First-principles data

At the PBEsol level, a neutral vacancy on the Si sublattice (site 6 of 6) in ordered Ge2.5Si4.5C in Pmm2 (32-atom simulation cell) shows a density of states within about 0.4 eV of the Fermi level of 0.198 states/eV per atom.

According to HSE06, a neutral vacancy on the O sublattice (site 1 of 5) in ErAgW2O8 in C2/m (24-atom simulation cell) has a calculated gap between filled and empty levels of 2.132 eV, a net spin moment of the cell of 6 μB and a largest spin moment on one atom of 2.970 μB.

At the r2SCAN level, Sc2FeC2 in C2/m shows a lattice constant a of 10.26 Å, a lattice constant b of 4.676 Å, a lattice constant c of 6.294 Å, a density of 4.257 g/cm³, a mean distance to the nearest neighbour of 2.017 Å and a β of the conventional cell of 118.7 °.

According to PBEsol, the neutral O self-interstitial in NaCd2GaO4 in I-42m (40-atom simulation cell) has a calculated widest gap near the Fermi level of 0.548 eV and a calculated gap between filled and empty levels of 0.548 eV.